Calculated properties

crystal & system & method & remark & log base 10 of the per-second reaction rate constant of the adsorbed species at 25 °C & log base 10 of the per-second reaction rate constant of the adsorbed species at 250 °C & log base 10 of the per-second reaction rate constant of the adsorbed species at 600 °C \\
\hline
β-Si$_{3}$N$_{4}$(0001) surface with 6.0 OH groups and 6.0 NH groups per nm² & etch step (*N)2(*NH)Si(OH) + HF(g) + NH3(g) → (*N)2(*NH)SiF + H2O(g) + NH3(g) (HF replacing OH, with NH3 as the proton's relay), computational cell spanning 1.50 nm² in the surface plane & transition-state theory on HSE06-D3(BJ)//r2SCAN+rVV10 with a CCSD(T) cluster correction & r2SCAN+rVV10 missed its lab check on barriers; a higher saddle may lie on the way; a lower path may exist; a proton is already shared or passed in the adsorbed state; the saddle covers only a later part of the step; the surface is metastable, as it has a lower form & -12.4 & -1.6 & 4.2 \\